- wurtzite AlN with Li on 12.5% of the cation sites and Ta on 12.5% of the cation sites, stress-free, one quasi-random Al36Li6Ta6N48 cell, single domain: r2SCAN+rVV10 (remark: not checked against measurements; the gap is narrow, which makes responses unsure) elastic constant C11 307 GPa, elastic constant C12 140 GPa, elastic constant C13 111 GPa, elastic constant C33 203 GPa, elastic constant C44 105 GPa
- Ti-substituted Pca2₁ ZrO₂, 12.5% of cation sites, stress-free, one Zr₂₈Ti₄O₆₄ SQS, monodomain, 1 = long axis, 3 = polarization direction with fluorite as the nonpolar reference: LDA (remark: not checked against measurements) elastic constant C11 360 GPa, elastic constant C22 384 GPa, elastic constant C33 363 GPa, elastic constant C23 123 GPa, elastic constant C13 103 GPa, elastic constant C12 143 GPa
- polar orthorhombic (Pca21) HfO2 with uncompensated vacancies on 4.69% of the O sites, stress-free, Hf32O61 cell, single domain, axis 1 the long one and 3 along the polarization as counted from fluorite: PBEsol (remark: not checked against measurements) elastic constant C11 382 GPa, elastic constant C22 373 GPa, elastic constant C33 338 GPa, elastic constant C23 119 GPa, elastic constant C13 113 GPa, elastic constant C12 149 GPa
- wurtzite Al₀.₆₇Sc₀.₃₃N containing 50 at.% gallium relative to total cations, unstressed single-domain crystal, disorder represented by a single Ga₂₄Sc₁₆Al₈N₄₈ quasirandom cell: PBEsol (remark: not checked against measurements) elastic constant C11 278 GPa, elastic constant C12 139 GPa, elastic constant C13 123 GPa, elastic constant C33 218 GPa, elastic constant C44 78 GPa
- wurtzite-structure GaN containing 25 at.% magnesium and 25 at.% silicon relative to total cations, unstressed single-domain crystal, disorder represented by a single Ga₂₄Mg₁₂Si₁₂N₄₈ quasirandom cell: r2SCAN (remark: not checked against measurements) elastic constant C11 332 GPa, elastic constant C12 124 GPa, elastic constant C13 97 GPa, elastic constant C33 345 GPa, elastic constant C44 97 GPa
- AlN (wurtzite), In content 25% of all cation sites, adjacent basal planes filled in turn by In, monodomain state, Al₃₆In₁₂N₄₈ cell at its equilibrium lattice parameters: r2SCAN+rVV10 (remark: not checked against measurements) elastic constant C11 331 GPa, elastic constant C12 122 GPa, elastic constant C13 104 GPa, elastic constant C33 374 GPa, elastic constant C44 83 GPa
- Hf₀.₅Zr₀.₅O₂ (polar orthorhombic Pca2₁) doped with Zn on 3.12% of the cation sublattice and charge-balanced by vacancies on 1.56% of O sites, single-domain (001) epitaxial film at -2% in-plane biaxial strain, single Zr₁₆Hf₁₅ZnO₆₃ SQS, 1 ∥ long axis, 3 ∥ polarization defined relative to the fluorite phase: LDA (remark: not checked against measurements) elastic constant C11 444 GPa, elastic constant C22 393 GPa, elastic constant C33 417 GPa, elastic constant C23 155 GPa, elastic constant C13 151 GPa, elastic constant C12 206 GPa
- wurtzite Al₀.₇₅Sc₀.₂₅N containing 8.33 at.% boron relative to total cations, (0001) growth plane, -2% biaxial strain, one quasi-random Al₃₂Sc₁₂B₄N₄₈ simulation cell, free of domain walls: PBEsol (remark: not checked against measurements) elastic constant C11 300 GPa, elastic constant C12 149 GPa, elastic constant C13 122 GPa, elastic constant C33 268 GPa, elastic constant C44 80 GPa
- Ce-substituted Pca2₁ ZrO₂, 6.25% of cation sites, single-domain (111) epitaxial film at -2% in-plane biaxial strain, single Zr₃₀Ce₂O₆₄ SQS, 1 ∥ long axis, 3 ∥ polarization defined relative to the fluorite phase: r2SCAN+rVV10 (remark: not checked against measurements) elastic constant C11 407 GPa, elastic constant C22 394 GPa, elastic constant C33 370 GPa, elastic constant C23 135 GPa, elastic constant C13 133 GPa, elastic constant C12 173 GPa
- wurtzite-structure AlN containing 8.33 at.% beryllium and 8.33 at.% titanium relative to total cations, unstressed single-domain crystal, disorder represented by a single Al₄₀Be₄Ti₄N₄₈ quasirandom cell: r2SCAN (remark: not checked against measurements) elastic constant C11 380 GPa, elastic constant C12 139 GPa, elastic constant C13 115 GPa, elastic constant C33 331 GPa, elastic constant C44 116 GPa
- wurtzite-structure Al₀.₇₅Sc₀.₂₅N containing 8.33 at.% magnesium and 8.33 at.% titanium relative to total cations, unstressed single-domain crystal, disorder represented by a single Al₂₈Sc₁₂Ti₄Mg₄N₄₈ quasirandom cell: r2SCAN (remark: not checked against measurements) elastic constant C11 303 GPa, elastic constant C12 144 GPa, elastic constant C13 129 GPa, elastic constant C33 203 GPa, elastic constant C44 100 GPa
- wurtzite AlN with Zn on 8.33% of the cation sites and Sn on 8.33% of the cation sites, stress-free, one quasi-random Al40Zn4Sn4N48 cell, single domain: PBEsol (remark: not checked against measurements) elastic constant C11 347 GPa, elastic constant C12 131 GPa, elastic constant C13 105 GPa, elastic constant C33 329 GPa, elastic constant C44 97 GPa
- HfO₂ (polar orthorhombic Pca2₁) doped with Be on 3.12% of the cation sublattice and charge-balanced by vacancies on 1.56% of O sites, single-domain (001) epitaxial film at -2% in-plane biaxial strain, single Hf₃₁BeO₆₃ SQS, 1 ∥ long axis, 3 ∥ polarization defined relative to the fluorite phase: LDA (remark: not checked against measurements) elastic constant C11 451 GPa, elastic constant C22 397 GPa, elastic constant C33 410 GPa, elastic constant C23 145 GPa, elastic constant C13 156 GPa, elastic constant C12 209 GPa
- wurtzite AlN with Li on 8.33% of the cation sites and Hf on 16.7% of the cation sites, stress-free, one quasi-random Al36Hf8Li4N48 cell, single domain: r2SCAN+rVV10 (remark: not checked against measurements) elastic constant C11 313 GPa, elastic constant C12 130 GPa, elastic constant C13 120 GPa, elastic constant C33 234 GPa, elastic constant C44 97 GPa
- HfO₂ (polar orthorhombic Pca2₁) doped with Ca on 6.25% of the cation sublattice and charge-balanced by vacancies on 3.12% of O sites, single-domain (111) epitaxial film at 0% in-plane biaxial strain, single Hf₃₀Ca₂O₆₂ SQS, 1 ∥ long axis, 3 ∥ polarization defined relative to the fluorite phase: LDA (remark: not checked against measurements) elastic constant C11 389 GPa, elastic constant C22 383 GPa, elastic constant C33 385 GPa, elastic constant C23 135 GPa, elastic constant C13 133 GPa, elastic constant C12 162 GPa
- wurtzite GaN containing 25 at.% lanthanum relative to total cations, unstressed single-domain crystal, disorder represented by a single Ga₃₆La₁₂N₄₈ quasirandom cell: r2SCAN (remark: not checked against measurements) elastic constant C11 219 GPa, elastic constant C12 109 GPa, elastic constant C13 98 GPa, elastic constant C33 244 GPa, elastic constant C44 54 GPa
- Gd,Ga-codoped polar orthorhombic (Pca2_1) ZrO₂ with Gd on 3.12% and Ga on 3.12% of the cation sites and compensating vacancies on 1.56% of the O sites, stress-free, one Zr₃₀GdGaO₆₃ SQS, monodomain, 1 = long axis, 3 = polarization direction with fluorite as the nonpolar reference: LDA (remark: not checked against measurements) elastic constant C11 352 GPa, elastic constant C22 395 GPa, elastic constant C33 384 GPa, elastic constant C23 139 GPa, elastic constant C13 125 GPa, elastic constant C12 163 GPa
- HfO₂ (polar orthorhombic Pca2₁) doped with Sc on 6.25% of the cation sublattice and charge-balanced by vacancies on 1.56% of O sites, single-domain (001) epitaxial film at +2% in-plane biaxial strain, single Hf₃₀Sc₂O₆₃ SQS, 1 ∥ long axis, 3 ∥ polarization defined relative to the fluorite phase: r2SCAN+rVV10 (remark: not checked against measurements) elastic constant C11 276 GPa, elastic constant C22 376 GPa, elastic constant C33 367 GPa, elastic constant C23 112 GPa, elastic constant C13 78 GPa, elastic constant C12 86 GPa
- wurtzite GaN containing 25 at.% dysprosium relative to total cations, unstressed single-domain crystal, disorder represented by a single Ga₃₆Dy₁₂N₄₈ quasirandom cell: PBEsol (remark: not checked against measurements) elastic constant C11 249 GPa, elastic constant C12 124 GPa, elastic constant C13 112 GPa, elastic constant C33 238 GPa, elastic constant C44 66 GPa
- In-substituted wurtzite ZnO (cation-site fraction 4.17%) with compensating cation vacancies (cation-site fraction 2.08%), unstressed single-domain crystal, disorder represented by a single Zn₄₅In₂O₄₈ quasirandom cell: r2SCAN (remark: not checked against measurements) elastic constant C11 192 GPa, elastic constant C12 117 GPa, elastic constant C13 97 GPa, elastic constant C33 161 GPa, elastic constant C44 37 GPa
- wurtzite Al0.67Sc0.33N with Si on 4.17% of the cation sites and C on 4.17% of the anion sites, stress-free, one quasi-random Al30Sc16Si2C2N46 cell, single domain: HSE06 (remark: not checked against measurements) elastic constant C11 317 GPa, elastic constant C12 152 GPa, elastic constant C13 131 GPa, elastic constant C33 218 GPa, elastic constant C44 107 GPa
- wurtzite-structure GaN containing 8.33 at.% magnesium and 8.33 at.% titanium relative to total cations, (0001) growth plane, 0% biaxial strain, one quasi-random Ga₄₀Mg₄Ti₄N₄₈ simulation cell, free of domain walls: r2SCAN (remark: not checked against measurements) elastic constant C11 330 GPa, elastic constant C12 132 GPa, elastic constant C13 102 GPa, elastic constant C33 338 GPa, elastic constant C44 88 GPa
- wurtzite-type Al₀.₈₃Sc₀.₁₇N containing O at 6.25% of anion sites and charge-balancing cation vacancies at 2.08% of cation sites, unstressed single-domain crystal, disorder represented by a single Al₃₉Sc₈N₄₅O₃ quasirandom cell: r2SCAN+rVV10 (remark: not checked against measurements) elastic constant C11 339 GPa, elastic constant C12 142 GPa, elastic constant C13 121 GPa, elastic constant C33 266 GPa, elastic constant C44 107 GPa
- polar orthorhombic (Pca21) ZrO2 with Lu on 6.25% of the cation sites and compensating vacancies on 1.56% of the O sites, (001) film at 0% biaxial strain, one quasi-random Zr30Lu2O63 cell, single domain, axis 1 the long one and 3 along the polarization as counted from fluorite: PBEsol (remark: not checked against measurements) elastic constant C11 351 GPa, elastic constant C22 365 GPa, elastic constant C33 362 GPa, elastic constant C23 126 GPa, elastic constant C13 114 GPa, elastic constant C12 144 GPa